Calculated properties

Formula  Space group  Case  Functional  Remark  Result  experiment
RbGdTe2  R-3m  -  GGA-PBEsol  -  C44 19.47 GPa; maximum atom-resolved spin moment 6.770 Bohr magnetons; ν_VRH 0.254; polycrystalline longitudinal elastic wave velocity vl 2.994 km/s; polycrystalline transverse sound velocity 1.720 km/s; elastic-constant Debye temperature TD 171.3 K  -
ZnHg4Se2Te3  I-4m2  -0.5% biaxial strain in the (001) plane  Stillinger-Weber (force field)  -  strain energy 0.275 meV per atom; mean biaxial stress (tension positive) -0.289 GPa  -
Sn2WMoS8  P3m1  -  DFT-LDA  -  reflectivity R(λ = 589 nm) 41.18 %; optical constant n at 589 nm 4.209; 589 nm extinction coefficient 1.220; optical constant n at 193 nm 2.040; 193 nm extinction coefficient 2.686  -
FeIrPt6  I4/mmm  +1% biaxial strain in the (001) plane  GGA-PBEsol  -  out-of-plane strain ε⊥ for the (001) orientation -1.102 %  -
Ta2W2Ru  I4/mmm  -  PBEsol+DMFT  -  maximum long-time d-shell magnetic moment in the paramagnetic phase 0.144 Bohr magnetons; largest unscreened (instantaneous) d-shell local moment 1.510 Bohr magnetons; mass enhancement m*/m 1.068  -
Hf4TeS  P-6m2  P-6m2 order with 0% unlike pairs  r2SCAN+SOC  -  density of states N(E) averaged over approximately EF ± 0.4 eV 0.393 states/eV per atom  -
MgCd3TeSe3  Cm  -  HSE  -  calculated E_gap 1.69 eV  -
Sr2Ni3Sb4  P-4m2  -  PET-OMat-S (machine-learned potential)  -  volume 23.4 Å³/atom  -
LiNbO3-type TiNiO3  -  -  HSE  not the ground state; doubtful: it includes the strain energy of another functional's geometry  enthalpy of formation -2.56 eV atom⁻¹  TiNiO3 (R-3): formation enthalpy = -287.35 kcal/mol (298 K)
Mn2Rh3Sb  P-3m1  +3% biaxial strain in the (0001) plane  r²SCAN  -  magnetic moment per atom 1.67 Bohr magnetons per atom  -
In6GaN7  R3  +2.4% uniaxial strain along [1-100]  GGA-PBEsol  -  volume 15.0 Å³/atom  -
ZnBi2Te  R3m  on the lattice of ZnSb2Te  BEEF-vdW  -  G_Hill 13.50 GPa; Hill Young's modulus EH 36.05 GPa; C11 64.96 GPa; C12 31.43 GPa; C13 23.42 GPa; C33 47.58 GPa  -